First-principles data

Compound & Symmetry & Case & Method & Result \\
\hline
TiCuAu$_2$ & Pmmm & - & r2SCAN meta-GGA & titanium electric field gradient (V$_{zz}$) 2.45 ×10²¹ V/m²; (V$_{xx}$ − V$_{yy}$)/V$_{zz}$ at the Ti site 0.18; magnitude of the Ti quadrupole coupling constant 14.7 MHz; highest ν$_{NQR}$(Ti) 3.13 MHz; copper electric field gradient (V$_{zz}$) 0.82 ×10²¹ V/m²; (V$_{xx}$ − V$_{yy}$)/V$_{zz}$ at the Cu site 0.46 \\
DyMoO$_4$Cl & C2/m & - & r2SCAN meta-GGA & magnitude of the Cl quadrupole coupling constant 7.74 MHz; highest ν$_{NQR}$(Cl) 4.00 MHz \\
Ni$_4$Pd$_3$Pt & I4/mmm & - & r2SCAN meta-GGA & net magnetization 0.57 T; P(E$_F$) -76 % \\
Rb$_3$K$_2$PuO$_6$ & C2/m & - & r2SCAN+U & site-resolved magnetic moment (Pu) 1.31 μB \\
La$_2$Co$_3$Ge$_5$ & Ibam & - & r2SCAN meta-GGA & Bader volume averaged over La sites 20.4 Å³; Bader volume averaged over Co sites 14.3 Å³; Bader volume averaged over Ge sites 18.3 Å³ \\
Mg$_2$Pt$_9$Zn & P4/mmm & - & r2SCAN meta-GGA & DOS at the Fermi level 0.92 per eV per atom \\
CeBi₂O₄Te & P4/mmm, tetragonal & - & r2SCAN+U & formation energy per atom -2.03 eV/atom \\
PuPO & Cmcm & - & r2SCAN meta-GGA & site-resolved magnetic moment (Pu) 4.15 μB; site-resolved magnetic moment (P) -0.04 μB; site-resolved magnetic moment (O) -0.05 μB \\
Y$_5$Sc$_4$Rh$_4$ & I4/m & - & r2SCAN meta-GGA & ε$_2$^inter(3 eV) 15; ε$_2$^inter(5 eV) 6.1 \\
Tl₃Ca₂USe₆ & C2/m, monoclinic & - & r2SCAN+rVV10 shifted to the HSE06 gap & long-wavelength refractive index 2.73; ion-clamped dielectric constant 7.47; refractive index n (λ = 589 nm) 3.29; Δn(λ → ∞) 0.153; refractive-index anisotropy at 589 nm 0.230; photon energy hν at the 1 per micron onset of direct absorption 1.89 eV \\
Sr2AgIn & P21/m & - & r2SCAN meta-GGA & reflection dip wavelength λ$_{dip}$ 420 nm; reflectivity at the dip 40 % \\
CaMg$_2$Pd$_2$Sn$_2$ & R$\bar{3}$m & 119Sn Mössbauer spectrum & r2SCAN meta-GGA & Sn Mössbauer isomer shift with respect to CaSnO$_3$ or SnO$_2$ 1.90 mm/s; ΔE$_Q$(Sn) 0.19 mm/s; tin electric field gradient (V$_{zz}$) -2.32 ×10²¹ V/m²; (V$_{xx}$ − V$_{yy}$)/V$_{zz}$ at the Sn site 0.00 \\